DFT results

Crystal; Space group; System; Functional; Remark; Highest Γ-point phonon frequency [cm-1]
tetragonal Hg2SSe; P-4m2, No. 115; under biaxial strain of +1% in the (001) plane; Stillinger-Weber (force field); without LO-TO splitting; 336